K2MnH6 (space group Fm-3m) by DFT-PBEsol => volume 14.6 Å³/atom